rev-vdW-DF2 run on rhombohedral graphite (C) in R3̄m, no. 166, 2D sheet, 5 layers finished: energy of cleavage = 0.37 J m-2